Simulation summary

Crystal, System, Functional, Remark, Result
Al3Sc(111) slab with one Ir atom substituted at the Sc site 4.9 Å below its Al/Sc-terminated surface, -, r2SCAN+rVV10 on rescaled rev-vdW-DF2 geometries, the same calculation in rev-vdW-DF2 missed its lab check on pure metals, "substitution energy (Ir taken from solid Ir, Sc returned to solid Sc) 1.48 eV"
orthorhombic WF6, -, r2SCAN+rVV10//rev-vdW-DF2, not checked against measurements; has imaginary modes, harmonic free energy of formation at 200 °C (from solid W and F2 gas at 1 bar) -2.584 eV/atom; harmonic free energy of formation at 300 °C (from solid W and F2 gas at 1 bar) -2.523 eV/atom; harmonic free energy of formation at 400 °C (from solid W and F2 gas at 1 bar) -2.462 eV/atom
non-crystalline In–Ga–Zn oxide with [In]:[Ga]:[Zn] = 3:2:1, "Ga atom (neighbours O at 1.85, 1.89, 1.91 and 2.03 Å; H at 1.67 Å; nearest metal Ga at 2.79 Å; 1.67 Å from the defect) at an O vacancy holding one H (charge -1; as H on metal; the missing O was bonded to 2 In and 2 Ga; nearest metals Ga at 2.0 Å, In at 2.1 Å, In at 2.2 Å, Ga at 2.2 Å and In at 3.5 Å)", DFT (r2SCAN), "such values missed their lab check; a learned potential made the glass; metals trap two of the electrons, and in HSE06 such forms are almost never as stable as charge +1", quadrupole coupling C_Q of ⁷¹Ga 10.3 MHz; field-gradient asymmetry η 0.68
amorphous SiO2 with a surface OH density of 4.1 nm⁻², "band of the bend of OH bonded to Si (mixed with the rock of CH2 bonded to C and N; rock of CH3 bonded to C; the 2nd highest in wavenumber of 3 such; 2 modes per cell) at the reacting site after the step O-H* + Hf(NEtMe)4 → O-Hf(NEtMe)3* + HNEtMe, 1.5 nm² supercell", rev-vdW-DF2, "such values missed their lab check in r2SCAN+rVV10; one small patch, and a learned potential made the glass; the product may have lower forms", harmonic wavenumber (intensity-weighted mean) 1149 cm-1
transformation of Si(NH2)3(N(SiH3)2) into SiF(NH2)3 and SiH3(NHSiH3) by reaction with HF under aqueous conditions, "in pure water, 1 M undissociated molecules, continuum solvation only", r2SCAN-D4/SMD//B3LYP-D4, checked against only a few measurements; the continuum hydrates HF too weakly, Gibbs energy of reaction at 25 °C -90.2 kJ/mol
non-crystalline In–Ga–Zn oxide with [In]:[Ga]:[Zn] = 1:4:1, "O atom (bonded to 1 In and 2 Ga; 3.59 Å from the defect) at an O vacancy (charge +2; the missing O was bonded to 3 Ga; nearest metals Ga at 1.8 Å, Ga at 2.1 Å, Ga at 2.3 Å, In at 2.8 Å and Ga at 3.3 Å)", HSE06 on r2SCAN geometries, such values missed their lab check; a learned potential made the glass; includes a lasting rearrangement of the glass, quadrupole coupling C_Q of ¹⁷O 5.53 MHz
isolated system of one neutral helium atom and one neutral rubidium atom, "energy: CM frame, scattering: classical, potential: repulsive part, state: lowest found", scalar-relativistic Hartree-Fock, not checked against measurements, momentum-transfer cross section (at 100 eV) 1.71 Å²; momentum-transfer cross section (at 300 eV) 0.798 Å²; momentum-transfer cross section (at 1000 eV) 0.289 Å²; momentum-transfer cross section (at 3000 eV) 0.0999 Å²
the aqueous cleavage of the Si-Ge bond of SiH2(OH)-GeH3 (a cluster model of SiGe) by OH⁻, "3 further explicit waters, etchant at 1 mol/L, associative path", ωB97M-V/SMD//B3LYP-D4, this method missed its lab check; ωB97M-V's barriers for Ge and SiGe are far above those from measured etch rates, "Gibbs energy barrier at 25 °C (largest rise from the reactants or any minimum reached first) 59.2 kJ/mol; log10 of the Eyring rate per bond in s⁻¹ (25 °C, 1 mol/L of etchant) 2.4; log10 of the second-order Eyring rate constant per bond in L mol⁻¹ s⁻¹ (25 °C, dilute limit) 5.2"
clean Ru(0001) surface, "methoxo(methyl)bis(methylcyclopentadienyl)hafnium adsorbed on a full inhibitor layer of acetylacetone (enol) (bound by Hacac → C5H7O2* + ½ H2; 2.5 per nm²), 1.57 nm² surface unit cell", r2SCAN+rVV10, not checked against measurements, molecular adsorption energy (negative if bound) -1.01 eV
"HfO2-covered, indium-terminated InAs(001)", Hf atom (bonded to 7 O at 2.07 to 2.23 Å; 3.7 Å into the amorphous HfO2 from the interface) in a stack, hybrid DFT (HSE06), one small model of the interface, intrinsic-atomic-orbital (IAO) charge of Hf (ground state) 1.56 e
clean W(100) surface, "one impact of a neutral 8 eV He atom, incident along the normal, on a line that passes 1.65 Å from W at the top and 1.80 Å from W at the top, slab at 0 K", r2SCAN molecular dynamics, "not checked against measurements; one trajectory, not a mean", kinetic energy of the reflected He 7.28 eV; share of its energy that the reflected He keeps 90.9 %; exit angle of the reflected He (from the normal) 26 degrees; scattering angle of the reflected He (from its incident direction) 154 degrees
aluminum nitride AlN, "O_N, charge +1, atom: N with 4 Al at 1.87 to 1.91 Å, 3.1 Å from the defect", DFT (r2SCAN), -, Bader charge of N (ground state) -2.39 e; change in the Bader charge of N (from the perfect crystal) 0.01 e
amorphous Al2O3 on amorphous InGaZnO4, Al atom (bonded to 4 O at 1.78 to 1.83 Å; 2.2 Å from the defect's centre; 1.2 Å into the amorphous Al2O3 from the interface) at an O vacancy (charge +2; 0.4 Å into the amorphous Al2O3 from the interface) in a stack, HSE06 ΔSCF, atoms' shifts narrowly missed their lab check; one small model of the interface; includes a wider rearrangement of the stack; atoms move off their sites; the frozen core made Al's shifts 12% off in test molecules, core-level Al 2p binding-energy shift (relative to the same atom without the defect) 0.47 eV
reaction CHC(a) → C2(a) + H(a) on RhSi(011) in the MnP structure with Si termination (axes b < a < c), -, optB88-vdW//rev-vdW-DF2, not checked against measurements, reaction energy (each species adsorbed separately) 0.81 eV
gaseous InMe(NEtMe), name: (ethylmethylamido)(methyl)indium, ωB97X-D3(BJ), -, zero-point energy 3.952 eV
surface reaction CH3OH_ads → CH3_ads + OH_ads over Rh(211), -, RPBE//rev-vdW-DF2, not checked against measurements, reaction energy (each species adsorbed separately) -0.79 eV
polar orthorhombic (Pca21) ZrO2 with Ga on 3.12% of the cation sites and F on 1.56% of the anion sites, "stress-free, one quasi-random Zr31GaO63F cell, uniform polarization reversal through the tetragonal structure", r2SCAN+rVV10, not checked against measurements, "switching barrier 36.1 meV per formula unit; energy of the reversed state relative to the start, with the dopants left in place 11.3 meV per formula unit; spontaneous polarization (half the charge switched along c) 49.8 μC/cm²"
"HfI4 adsorbed on the clean NiSi(010) surface, indexed in the Pnma setting with b shortest", "molecular adsorption, coverage 0.89 nm⁻²", r2SCAN+rVV10, "not checked against measurements; partly dissociated, with a bond stretched by over 18%; the thin slab distorts; the surface is metastable, as it has a lower form; at best metastable, as a reacted form is lower in r2SCAN+rVV10", adsorption energy (negative if bound) -2.99 eV
"Zn and Ta co-doped wurtzite AlN (16.7% and 8.33% of cation sites, respectively)", "zero pressure, one Al36Zn8Ta4N48 SQS, single-domain state", DFT (LDA), not checked against measurements, "piezoelectric constant e33 1.71 C/m²; piezoelectric constant e31 -0.57 C/m²; piezoelectric constant e15 -0.31 C/m²; piezoelectric constant e31,f of a clamped film -1.22 C/m²"
non-crystalline In-Ga oxide of metal composition In:Ga = 2:1, "Ga atom (bonded to 5 O; 3.44 Å from the defect) at interstitial H (charge +1; as a hydroxyl; nearest metals Ga at 2.5 Å, Ga at 2.6 Å, In at 2.7 Å, In at 2.8 Å and In at 2.9 Å)", DFT (r2SCAN), "not checked against measurements; a learned potential made the glass; without the cell's charged background, about 0.2 eV higher per unit of positive charge; with the core hole its sign may differ", initial-state Ga 1s binding-energy shift (relative to its element's mean in the defect-free film) -0.02 eV; initial-state Ga 1s binding-energy shift (relative to the same atom without the defect) -0.01 eV
surface reaction CH3C(N)NC(CH)O_ads → CH3C(N)N_ads + CHCO_ads over Cu(111), -, r2SCAN+rVV10//rev-vdW-DF2, not checked against measurements, reaction energy (each species adsorbed separately) 0.68 eV
gaseous CrS2⁻, anion of: chromium disulfide, ωB97M-V//ωB97X-D3(BJ), spin-contaminated, ground-state spin multiplicity 4
gaseous NbFCl⁺, "triplet, cation of: chlorofluoroniobium", ωB97X-D3(BJ), -, harmonic wavenumber (mode 1 of 3 in ascending order) 94 cm-1; harmonic wavenumber (mode 2 of 3 in ascending order) 483 cm-1; harmonic wavenumber (mode 3 of 3 in ascending order) 767 cm-1
reaction of H3O⁺(aq) with the GeTe model cluster GeH2(OH)-TeGeH3 that hydrolyzes the Ge–Te bond, "3 further explicit waters, etchant at 1 mol/L, a second alternative to the lowest path found, direct path with no adduct", ωB97M-V/C-PCM//B3LYP-D4, "this method missed its lab check; the vibrations don't confirm a saddle; probably too high, as the hydronium must stay beside the bond", Gibbs energy barrier at 25 °C (largest rise from the reactants or any minimum reached first) 128.6 kJ/mol